Computed values

crystal  case  theory  remark  non-dissociative adsorption energy (negative if bound) [eV]
amorphous SiO2 with 4.1 OH per nm², carrying the product of O-H* + Ru(C6H6)(chd) → O-Ru(C6H6)(chd·H)*  H2 adsorbed, simulation cell cross-section 1.45 nm²  HSE06-D3(BJ)//r²SCAN+rVV10  not checked against measurements; one patch of a glass that a learned potential made; the precursor's own reaction is doubtful; the reference surface relaxed to a lower form; the slab has a lower form  -0.10